{"formula": "Sr2Mg4SnGe3", "sg": "C222", "xc": "DFT (r2SCAN)", "a [Å]": 6.501, "cell length b [Å]": 6.532, "cell length c [Å]": 11.49}